Computed values

With r2SCAN, we obtain for MgRhZn₂ in P4/mmm a mean Bader atomic volume of magnesium of 5.2 Å³, a mean Bader atomic volume of rhodium of 21.4 Å³ and a mean Bader atomic volume of zinc of 15.4 Å³.
Calculations on ScPaTe₄ in C2/m with r2SCAN+rVV10 yield a mean Bader atomic volume of scandium of 12.0 Å³, a mean Bader atomic volume of protactinium of 21.9 Å³ and a mean Bader atomic volume of tellurium of 43.0 Å³.
Calculations on orthorhombic MgSnN₂ with r2SCAN yield a mean Bader atomic volume of magnesium of 5.4 Å³, a mean Bader atomic volume of tin of 14.2 Å³ and a mean Bader atomic volume of nitrogen of 18.1 Å³.
With r2SCAN+U, we obtain for MnAsO₂ in P1̄ a mean Bader atomic volume of manganese of 8.1 Å³, a mean Bader atomic volume of arsenic of 18.1 Å³ and a mean Bader atomic volume of oxygen of 11.9 Å³.